Computed values

monoclinic Sn2Si7Ge (Cm, monoclinic) by GFN1-xTB (tight binding) -> ΔH_mix relative to SnGe4 (C2/m) and SnSi4 (C2/m) -37.02 meV per atom